First-principles data

With WC, we obtain for Ag2Cu2O3 (space group No. 141) (P = 6 GPa) (remark: doubtful) an electronic density of states near the Fermi level (within about 0.4 eV) of 0.433 states/eV per atom and a largest on-site spin moment of 0.086 μ_B.